{"formula": "paraelectric barium aluminum oxide", "case": "ε_[1-100] = -0.75%, uniaxial", "xc": "HSE", "remark": "without LO-TO splitting", "highest phonon wavenumber at q = 0 (without LO–TO splitting) [1/cm]": 973}
{"formula": "Pb6SSe5", "sg": "C2/m", "xc": "PET-OMat-S (machine-learned potential)", "formation energy [eV/atom]": -0.56}
{"formula": "MgLu3O", "sg": "Pmmm", "xc": "r²SCAN", "volume [A^3/atom]": 21.3}
{"formula": "Mg3AuGa3Ge2", "sg": "P-62m", "xc": "HSE", "formation energy [eV/atom]": -0.23}
{"formula": "BaCaCO3F2", "sg": "P63/mmc", "xc": "GGA-PBEsol", "lowest zone-center optical phonon frequency (negative if imaginary) [1/cm]": 57.01, "average electronic part of the relative permittivity": 2.889, "n_avg (long-wavelength limit, mean over directions)": 1.700, "refractive index difference ne − no": -0.100}
{"formula": "SrRuTeO6", "sg": "P312", "case": "at 20 gigapascals", "xc": "r²SCAN", "total magnetic moment per atom [μ_B/atom]": 0.22}
{"formula": "niobyl phosphate (NbPO5)", "sg": "P4/nmm", "case": "+1.6% biaxial strain parallel to (100)", "xc": "HSE06+BSE", "electron–hole binding energy of the lowest direct excitonic state [eV]": 1.268, "first bright exciton energy EX [eV]": 4.543, "real part of the complex refractive index at 589 nm with excitonic effects": 2.007}
{"formula": "cubic titanium disulphide", "case": "-2.25% biaxial strain parallel to (110)", "xc": "OFR2", "strain energy Es [meV atom⁻¹]": 7.845, "mean in-plane stress (negative in compression) [GPa]": -2.773}